formula, case, functional, remark, result
α-cristobalite SiO2(101) with 4.9 single silanols per nm², "reaction O-Hf(C5H5)(NMe2)2* + H → O-Hf(C5H5)(NMe2)* + HNMe2 (ligand's removal by a hydrogen atom; following O-H* + HfCp(NMe2)3 → O-Hf(C5H5)(NMe2)2* + HNMe2; the grafted Hf is bonded to one O of the surface), 1.63 nm² cell", HSE06-D3(BJ)//r2SCAN+rVV10, not checked against measurements, relative energy of the transition state (zero = separated reactants) -0.25 eV
bare W(110) slab, "reaction [C5H14NSi]* + Mo(NtBu)2(NMe2)2 → NMe2* + [C5H14NSi]Mo(NtBu)2(NMe2)* (Mo(NtBu)2(NMe2)2 = bis(tert-butylimido)bis(dimethylamido)molybdenum) at a full inhibitor layer of (dimethylamino)trimethylsilane (bound by SiMe3(NMe2) → SiC5H14N* + ½ H2; 2.0 per nm²), supercell area of 1.48 nm²", optB88-vdW//r2SCAN+rVV10, not checked against measurements, "ΔETS (vs. separated reactants) 1.31 eV; ΔE, separated reactants → adsorbed products -0.19 eV"
a-Al2O3 with a surface OH coverage of 7.2 per nm², "reaction GeH4 → GeH3* + H*, supercell area of 1.11 nm²", r2SCAN+rVV10, this method missed its lab check on barriers; one patch of a glass that a learned potential made; the slab has a lower form, ΔETS (vs. separated reactants) 0.99 eV
a-Si3N4 slab terminated by NH2 (4.3 nm⁻²) and NH (4.3 nm⁻²), "reaction N-H* + Ru(tmm)(CO)3 → N-Ru(CO)3(tmm·H)* (Ru(tmm)(CO)3 = tricarbonyl(trimethylenemethane)ruthenium) at a full inhibitor layer of benzotriazole (bound by benzotriazole + NH2* → C6H4N3* + NH3; 3.4 per nm²), supercell area of 1.16 nm²", HSE06-D3(BJ)//r2SCAN+rVV10, "not checked against measurements; a higher saddle may lie on the way; from a constrained structure, not a true saddle; its edge-sharing tetrahedra may be unusually reactive; one patch of a glass that a learned potential made; the slab has a lower form; the true top may be higher", "ΔETS (vs. separated reactants) 2.55 eV; Ea from the adsorbed state 3.18 eV; transition-state energy difference between the inhibited and uninhibited surfaces (inhibited − uninhibited, each at its best site) 2.20 eV"
bare Ru(0001) slab, "reaction Hf(NMe2)4 → Hf(NMe2)3* + NMe2* (Hf(NMe2)4 = tetrakis(dimethylamido)hafnium) at a full inhibitor layer of 3-hexyne (bound by hexyne → C6H9* + ½ H2; 3.2 per nm²), supercell area of 1.57 nm²", optB88-vdW//r2SCAN+rVV10, "not checked against measurements; from a constrained structure, not a true saddle", "ΔETS (vs. separated reactants) 2.63 eV; Ea from the adsorbed state 3.70 eV; transition-state energy difference between the inhibited and uninhibited surfaces (inhibited − uninhibited, each at its best site) 5.19 eV"
bare Cu(111) slab, "reaction Ru(EtCp)2 → Ru(EtCp)* + EtCp* (Ru(EtCp)2 = bis(ethylcyclopentadienyl)ruthenium) at a full inhibitor layer of 1-octanethiol (bound by OctSH → C8H17S* + ½ H2; 6.1 per nm²), less one molecule per cell,, supercell area of 1.48 nm²", optB88-vdW//r2SCAN+rVV10, "not checked against measurements; from a constrained structure, not a true saddle; the inhibitors move aside, over an unknown barrier", "ΔETS (vs. separated reactants) 5.45 eV; Ea from the adsorbed state 6.33 eV; transition-state energy difference between the inhibited and uninhibited surfaces (inhibited − uninhibited, each at its best site) 5.68 eV"
a-HfO2 with a surface OH coverage of 6.7 per nm², "reaction O-H* + HfCpCl3 → O-HfCl3* + CpH (HfCpCl3 = trichloro(cyclopentadienyl)hafnium) at a full inhibitor layer of (dimethylamino)trimethylsilane (bound by SiMe3(NMe2) + H* → SiC3H9* + C2H7N; 2.5 per nm²), supercell area of 1.19 nm²", rev-vdW-DF2//r2SCAN+rVV10, not checked against measurements; one patch of a glass that a learned potential made, "ΔETS (vs. separated reactants) 1.19 eV; Ea from the adsorbed state 1.83 eV; transition-state energy difference between the inhibited and uninhibited surfaces (inhibited − uninhibited, each at its best site) 2.10 eV; ΔE, separated reactants → adsorbed products 0.06 eV; ΔE, separated reactants → separated products -0.08 eV"
clean TiN(100), "reaction RuCp2 → C10H9Ru* + H* (by C-H scission, with the H going to the surface's N; RuCp2 = bis(cyclopentadienyl)ruthenium) at a full inhibitor layer of ethanol (bound by EtOH → C2H5O* + ½ H2; 6.7 per nm²), less one molecule per cell,, supercell area of 1.78 nm²", rev-vdW-DF2//r2SCAN+rVV10, not checked against measurements; a lower path may exist, "ΔETS (vs. separated reactants) 1.94 eV; transition-state energy difference between the inhibited and uninhibited surfaces (inhibited − uninhibited, each at its best site) 1.52 eV"